{"formula": "barite-type BaBeF4", "xc": "r2SCAN", "net moment [μB per atom]": 0.00}
{"formula": "orthorhombic CaSiO2(OH)2", "sg": "#43", "xc": "r2SCAN+rVV10", "energy of formation [eV per atom]": -2.48}
{"formula": "cubic RbAuF4", "sg": "#221", "xc": "the Bethe-Salpeter equation (on r2SCAN's bands)", "binding energy of the lowest singlet exciton by the Bethe-Salpeter equation [eV]": 5.345, "separation of the lowest singlet from the first that isn't dark [meV]": 2712, "height of the lowest singlet exciton above the lowest triplet [meV]": 472.8}
{"formula": "monoclinic LiH2PO4·H2O", "sg": "#5", "xc": "r2SCAN+D4", "net moment [μB per atom]": 0.00}